First-principles data

Formula & Theory & Remark & Result \\
\hline
fcc Al(111) covered by hexagonal Nb2GaC(0001) & r2SCAN+rVV10 & - & ideal work of separation 3.84 J/m^2; d_min (film–substrate) 2.67 Å; contact potential across the interface 0.630 eV \\
fergusonite GdNbO4(110) covered by orthorhombic Ti9Se2(010) & r2SCAN+rVV10 & this method failed a lab check: work of separation & ideal work of separation 1.22 J/m^2 \\
Cd(0001) on a Mo2N(100) (anti-anatase structure) substrate & r2SCAN+rVV10 & - & ideal work of separation 1.88 J/m^2; work of adhesion (capped at twice the metal surface energy) 0.919 J/m^2; Young's contact angle 0 °; interfacial distance 2.60 Å \\
hexagonal Ru(0001) covered by orthorhombic CaAg(010) & r2SCAN+rVV10 & - & ideal work of separation 2.49 J/m^2; d_min (film–substrate) 2.82 Å; contact potential across the interface -2.41 eV \\